the aqueous cleavage of the Si-N bond of Si(OH)2-NH in the ring Si(OH)2NH(SiH2NH)3 (a cluster model of silicon nitride) by water (helped by H3PO4), 3 further explicit waters, etchant at 1 mol/L, associative path by r2SCAN-D4/SMD//B3LYP-D4 (remark: this method missed its lab check; ωB97M-V's Si-N barriers are far below those from measured etch rates) => free energy of activation ΔG_act (25 °C, max. rise from reactants or any prior minimum) 46.5 kJ/mol, log₁₀(k_TST/s⁻¹) per bond (25 °C, [etchant] = 1 M) 4.6